| Compound | Case | Theory | Remark | Quadrupole coupling C_Q of ¹⁷O [MHz] | Field-gradient asymmetry η |
|---|---|---|---|---|---|
| amorphous phase of InGaZnO4 (3 K/ps quench) | O atom (bonded to 2 In, 1 Ga and 1 Zn; 3.39 Å from the defect) at an O vacancy (charge 0; the missing O was bonded to 1 Ga and 2 Zn; nearest metals Zn at 1.5 Å, Ga at 1.7 Å, Zn at 1.9 Å, Zn at 3.2 Å and Zn at 3.5 Å) | r²SCAN | such values missed their lab check; a learned potential made the glass | 2.45 | 0.75 |